Computed values

1. solid Ti(C11H21Si2)2(NH2) (C11H21Si2 has SMILES C[Si](C)(C)c1cc[c-]([Si](C)(C)C)c1), molecular crystal, space group P21/c, Z = 4 in the primitive cell: PBE0-D4//rev-vdW-DF2 (remark: the same calculation in rev-vdW-DF2 missed its lab check on differences between like compounds) energy of sublimation in the static-lattice approximation 129.5 kJ mol⁻¹, ΔH_sub(298 K) estimated as ΔE_static − 2RT 124.6 kJ mol⁻¹, DFT-D4 dispersion term in the electronic sublimation energy 157.0 kJ mol⁻¹
2. solid C7H20BNOSi (SMILES [BH3-][N+]1([Si](C)(C)C)CCOCC1), molecular crystal, space group P21/c, Z = 4 in the primitive cell: rev-vdW-DF2 (remark: this method missed its lab check on differences between like compounds; this functional's sublimation energies depend on the pseudopotentials) energy of sublimation in the static-lattice approximation 107.7 kJ mol⁻¹, ΔH_subl at T = 298 K 102.3 kJ mol⁻¹, energy required to separate the crystal into isolated molecules frozen at their crystal geometry 110.2 kJ mol⁻¹, negative of the intramolecular strain energy in the crystal -2.6 kJ mol⁻¹
3. sublimation 1/2 Ti2(C11H17)2F6(s) → TiC11F3H17(g) (C11H17 has SMILES CCc1c(C)c(C)[c-](C)c1C), molecular crystal, space group P21/c, Z = 8 in the primitive cell: PBE0-D4//rev-vdW-DF2 (remark: the same calculation in rev-vdW-DF2 missed its lab check on differences between like compounds) energy of sublimation in the static-lattice approximation 91.5 kJ mol⁻¹, ΔH_sub(298 K) estimated as ΔE_static − 2RT 86.5 kJ mol⁻¹
4. solid Sc(C13H28N3)3 (C13H28N3 has SMILES CC(C)N=C([N-]C(C)C)N(C(C)C)C(C)C), molecular solid, space group: P21/c, formula units per primitive cell: 4, packing: hypothetical, from the Ce analog: r²SCAN+rVV10//rev-vdW-DF2 (remark: the same calculation in rev-vdW-DF2 missed its lab check on differences between like compounds) energy of sublimation in the static-lattice approximation 184.7 kJ mol⁻¹, ΔH_sub(298 K) estimated as ΔE_static − 2RT 179.8 kJ mol⁻¹
5. solid La(C12H24N3)3 (C12H24N3 has SMILES CC(C)N=C([N-]C(C)C)N1CCCCC1), molecular solid, space group: P-1, formula units per primitive cell: 2, packing: hypothetical, from the Ce analog: r²SCAN+rVV10//rev-vdW-DF2 (remark: the same calculation in rev-vdW-DF2 missed its lab check on differences between like compounds) energy of sublimation in the static-lattice approximation 194.6 kJ mol⁻¹, ΔH_sub(298 K) estimated as ΔE_static − 2RT 189.7 kJ mol⁻¹
6. sublimation 1/3 Au3(C5HF6N2)3(s) → AuC5F6HN2(g) (C5HF6N2 has SMILES FC(F)(F)c1cc(C(F)(F)F)[n-]n1), molecular crystal, space group P-1, Z = 2 in the primitive cell: PBE0-D4//rev-vdW-DF2 (remark: the same calculation in rev-vdW-DF2 missed its lab check on differences between like compounds) energy of sublimation in the static-lattice approximation 313.9 kJ mol⁻¹, ΔH_sub(298 K) estimated as ΔE_static − 2RT 308.9 kJ mol⁻¹
7. solid Pd(C11H21N2)(allyl) (C11H21N2 has SMILES CC(=CC(C)=NC(C)C)[N-]C(C)C), molecular crystal, space group P21/c, Z = 4 in the primitive cell: rev-vdW-DF2 (remark: this method missed its lab check on differences between like compounds; this functional's sublimation energies depend on the pseudopotentials) energy of sublimation in the static-lattice approximation 121.2 kJ mol⁻¹, ΔH_sub(298 K) estimated as ΔE_static − 2RT 116.2 kJ mol⁻¹, energy required to separate the crystal into isolated molecules frozen at their crystal geometry 122.5 kJ mol⁻¹, negative of the intramolecular strain energy in the crystal -1.3 kJ mol⁻¹
8. solid Pt(cod)(C4F9)2 (C4F9 has SMILES F[C-](F)C(F)(F)C(F)(F)C(F)(F)F), molecular crystal, space group P-1, Z = 4 in the primitive cell: PBE0-D4//rev-vdW-DF2 (remark: the same calculation in rev-vdW-DF2 missed its lab check on differences between like compounds) energy of sublimation in the static-lattice approximation 113.0 kJ mol⁻¹, ΔH_sub(298 K) estimated as ΔE_static − 2RT 108.1 kJ mol⁻¹, DFT-D4 dispersion term in the electronic sublimation energy 111.5 kJ mol⁻¹
9. Dy(C5H5)2Cl sublimation, chain structure, space group P212121, 4 formula units per primitive cell: PBE0-D4//rev-vdW-DF2 (remark: the same calculation in rev-vdW-DF2 missed its lab check on differences between like compounds) energy of sublimation in the static-lattice approximation 170.8 kJ mol⁻¹, ΔH_subl at T = 298 K 164.1 kJ mol⁻¹, DFT-D4 dispersion term in the electronic sublimation energy 88.4 kJ mol⁻¹
10. the sublimation Al2(C11H23NO3)2(Me)2(s) → Al2(C11H23NO3)2(Me)2(g) (C11H23NO3 has SMILES COCCN(CC(C)(C)[O-])CC(C)(C)[O-]), molecular crystal, space group P-1, 1 formula unit per primitive cell: PBE0-D4//rev-vdW-DF2 (remark: the same calculation in rev-vdW-DF2 missed its lab check on differences between like compounds) energy of sublimation in the static-lattice approximation 156.4 kJ mol⁻¹, ΔH_subl at T = 298 K 150.0 kJ mol⁻¹, DFT-D4 dispersion term in the electronic sublimation energy 178.7 kJ mol⁻¹
11. solid C18H54AsN3Si6 (SMILES C[Si](C)(C)N([As](N([Si](C)(C)C)[Si](C)(C)C)N([Si](C)(C)C)[Si](C)(C)C)[Si](C)(C)C), molecular crystal in P21/c with Z = 4 in the primitive cell, ordered approximant of a disordered structure: r²SCAN+rVV10//rev-vdW-DF2 (remark: the same calculation in rev-vdW-DF2 missed its lab check on differences between like compounds) energy of sublimation in the static-lattice approximation 133.1 kJ mol⁻¹, ΔH_sub(298 K) estimated as ΔE_static − 2RT 128.1 kJ mol⁻¹